Simulation summary

Q: What does r2SCAN+rVV10 on rev-vdW-DF2 geometries give for an ordered monolayer of the phosphonic acid C18H39O3P (R-PO(OH)2 → RPO3H* + H*, R = octadecyl, H* on a surface anion) on clean Cu2O(111) (remark: this kind of calculation missed its lab check; a non-stoichiometric surface may be more stable; at one density or more, not every molecule is bonded to the surface; at one density or more, protons moved, so the layer isn't quite the equation's product; at one density or more, includes a rearrangement of the surface)?
A: The optimal packing density in terms of energy per molecule, comparing 3.23 and 4.84 is 3.23 molecules/nm².

Task: estimate the BEEF-vdW on rev-vdW-DF2 geometries result for an ordered monolayer of the phosphonic acid C12H24F3O3P (R-PO(OH)2 → RPO3H* + H*, R = 12,12,12-trifluorododecyl, H* on a surface anion) on clean (0001) facet of α-phase Al2O3 (remark: this kind of calculation missed its lab check; at one density or more, includes a rearrangement of the surface; at one density or more, protons moved, so the layer isn't quite the equation's product).
Answer: SAM packing density with the lowest energy per adsorbate (2.56 vs 3.41 vs 3.83) 2.56 molecules/nm²

Task: estimate the rev-vdW-DF2 result for an ordered monolayer of the amine C10H6F17N (R-NH2 → RNH2*, R = 1H,1H,2H,2H-perfluorodecyl) on TiO2 (anatase, (101) surface, no adsorbates) (remark: this kind of calculation missed its lab check).
Answer: SAM packing density with the lowest energy per adsorbate (2.07 vs 2.58 vs 3.45) 2.07 molecules/nm²

Q: What does rev-vdW-DF2 give for an ordered monolayer of the amine C8H19N (R-NH2 → RNH2*, R = octyl) on ZrO2(-111) (monoclinic, clean surface) (remark: this kind of calculation missed its lab check)?
A: The optimal packing density in terms of energy per molecule, comparing 2.25 and 4.51 is 2.25 molecules/nm².

Task: estimate the r2SCAN+rVV10 on rev-vdW-DF2 geometries result for an ordered monolayer of the carboxylic acid C19H38O2 (R-COOH → RCOO* + H*, R = octadecyl, H* on a surface anion) on WO3(001) (monoclinic, clean surface) (remark: this kind of calculation missed its lab check; at one density or more, protons moved, so the layer isn't quite the equation's product).
Answer: optimal packing density in terms of energy per molecule, comparing 1.84 and 3.69 3.69 molecules/nm²

Q: What does rev-vdW-DF2 give for an ordered monolayer of the thiol C12H10S (R-SH → RS* + ½ H2, R = biphenyl-4-yl) on clean copper (100) surface (remark: this kind of calculation missed its lab check; without the metal adatoms that real thiolates bind)?
A: The SAM packing density with the lowest energy per adsorbate (3.94 vs 4.51 vs 5.26) is 3.94 molecules/nm².

Task: estimate the r2SCAN+rVV10 on rev-vdW-DF2 geometries result for an ordered monolayer of the thiol C8H18S (R-SH → RS* + ½ H2, R = octyl) on clean iridium (111) surface (remark: this kind of calculation missed its lab check).
Answer: SAM packing density with the lowest energy per adsorbate (3.93 vs 4.49 vs 5.24) 3.93 molecules/nm²

Q: What does r2SCAN+rVV10 on rev-vdW-DF2 geometries give for an ordered monolayer of the carboxylic acid C12H24O2 (R-COOH → RCOO* + ½ H2, R = undecyl) on clean molybdenum (110) surface (remark: this kind of calculation missed its lab check; at one density or more, a carboxylate has bent over, and binds through its carbon too)?
A: The SAM packing density with the lowest energy per adsorbate (3.58 vs 4.09 vs 4.77) is 3.58 molecules/nm².

Q: What does r2SCAN+rVV10 on rev-vdW-DF2 geometries give for an ordered monolayer of the amine C8H19N (R-NH2 → RNH2*, R = octyl) on HfO2(-111) (monoclinic, clean surface) (remark: this kind of calculation missed its lab check)?
A: The optimal packing density in terms of energy per molecule, comparing 2.29 and 4.58 is 2.29 molecules/nm².

Q: What does BEEF-vdW on rev-vdW-DF2 geometries give for an ordered monolayer of the phosphonic acid C8H19O3P (R-PO(OH)2 → RPO3* + H2, R = octyl) on clean TiN(100) (remark: this kind of calculation missed its lab check)?
A: The SAM packing density with the lowest energy per adsorbate (3.2 vs 3.74 vs 4.48) is 3.20 molecules/nm².

Q: What does rev-vdW-DF2 give for an ordered monolayer of the phosphonic acid C12H27O3P (R-PO(OH)2 → RPO3* + H2, R = dodecyl) on bare Ta(110) (remark: this kind of calculation missed its lab check)?
A: The SAM packing density with the lowest energy per adsorbate (3.72 vs 4.35 vs 5.21) is 3.72 molecules/nm².

Q: What does BEEF-vdW on rev-vdW-DF2 geometries give for an ordered monolayer of the alkene C12H7F17 (Si-H* + R-CH=CH2 → Si-CH2CH2R*, R = 1H,1H,2H,2H-perfluorodecyl) on (100)-oriented silicon (2x1 reconstruction, each dimer atom passivated by one hydrogen atom) (remark: this kind of calculation missed its lab check)?
A: The optimal packing density in terms of energy per molecule, comparing 2.26 and 3.38 is 3.38 molecules/nm².